Calculated properties

| formula | symmetry | functional | result |
|---|---|---|---|
| Cu6S5 | P-3m1 | DFT-r2SCAN | density 5.06 g/cm³; formation energy with respect to competing phases 109 meV per atom; cohesive energy 3.64 eV/atom; electronic density of states at the Fermi level N(EF) 0.53 per eV per atom |
| NiKO₂ | No. 46 | a study of an altermagnet's splitting in HSE06 (with r2SCAN+U's k-mesh correction) | HSE06 mean altermagnetic band splitting 0.051 eV |
| Cr₃Ga₂O₈ | No. 2 | r2SCAN+U | density 5.56 g/cm³; formation energy with respect to competing phases 56 meV per atom |
| Mn2GeSiTe6 | R3 | DFT-r2SCAN | density 5.47 g/cm³; formation energy with respect to competing phases 1 meV per atom; cohesive energy 3.15 eV/atom; electronic density of states at the Fermi level N(EF) 0.43 per eV per atom |
| MoInF₄ | No. 109 | r2SCAN+U | net magnetic moment μ 0.00 Bohr magnetons per atom |
| rock-salt TiO | - | r2SCAN+rVV10 | maximum atomic magnetic moment μ_max 0.77 μ_B; net magnetization 0.00 T; absolute value of the spin polarization at EF 0.0 %; energy advantage of parallel spin alignment over the best alternative arrangement -31.4 meV per magnetic atom |
| InCuRb₂I₆ | No. 1 | r2SCAN+rVV10 | density 4.76 g/cm³; formation energy with respect to competing phases 41 meV per atom; cohesive energy 2.65 eV/atom |
| Os₂Re₅B₄ | No. 166 | DFT-r2SCAN | atomic volume 11.6 Å3/atom |
| Cu₇S₈ | No. 166 | DFT-PBE | atomic volume 17.4 Å3/atom |
| Sn₂AuSc₂Li | No. 122 | DFT-r2SCAN | atomic volume 21.9 Å3/atom |
| RhCu₂LiCl₆ | No. 5 | r2SCAN with spin-orbit coupling | Rashba coupling strength αR at the bottom of the conduction band in r2SCAN 0.03 eV Å; valley splitting at the valence band maximum (r2SCAN) 0.000 meV |
| Cs2PdSe4 | C2/m | an optimally tuned hybrid (PBE-based) | tuned short-range Fock exchange fraction α 29.9 %; WF spread Ω for the orbital used to tune the hybrid 3.12 Å² |